Calculated properties

TlHgNpBr6 [P312, no. 149]
functional: DFT-HSE06
calculated least direct gap: 1.82 eV

Rb2K3RuO6 [C2/m, no. 12]
functional: DFT-HSE06
calculated least direct gap: 1.50 eV

Li7PaO6 [P1, no. 1]
functional: DFT-HSE06
calculated least direct gap: 5.57 eV
calculated band gap with spin-orbit coupling: 5.34 eV
calculated least direct gap with spin-orbit coupling: 5.38 eV

Yb2SiS4 [P21/m, no. 11]
functional: DFT-r2SCAN
calculated least direct gap: 0.16 eV
calculated band gap with spin-orbit coupling: 0.00 eV

C12H32Cl2CuN4O8 [P-1]
functional: r2SCAN+rVV10
calculated least direct gap: 3.05 eV

TlYCu2F8 [I422, no. 97]
functional: DFT-r2SCAN
calculated least direct gap: 1.92 eV
calculated band gap with spin-orbit coupling: 1.90 eV

Ac2MgRuO6 [Fm-3m, no. 225]
functional: DFT-HSE06
calculated least direct gap: 1.92 eV

ThTi2O6 [C2/m]
functional: DFT-HSE06
calculated least direct gap: 4.94 eV
calculated band gap with spin-orbit coupling: 4.61 eV
calculated least direct gap with spin-orbit coupling: 4.84 eV